Calculated properties

Calculations on (C_Se–V_Se) pair, both in one Se plane, in free-standing trigonal-prismatic (2H) monolayer WSe2 with r²SCAN+rVV10 yield a q at EF = E_VBM + Eg/2 of 0.00 e.

With rev-vdW-DF2, we obtain for an adatom of Hf on free-standing monolayer 2H-MoSe2 a q at EF = E_VBM + Eg/2 of 0.00 e.

With dielectric-dependent range-separated hybrid r²SCAN, we obtain for (C_S–V_S) pair, both in one S plane, in free-standing trigonal-prismatic (2H) monolayer MoS2 (remark: a charge is only barely stable) a q at EF = E_VBM + Eg/2 of 0.00 e, a q_max (stable charge states) of 1 e and a lowest stable charge state of -2 e.

With HSE, we obtain for an adatom of S on free-standing monolayer WS2 (2H) under 2% biaxial compression a q at EF = E_VBM + Eg/2 of 0.00 e and an only stable charge state of 0.00 e.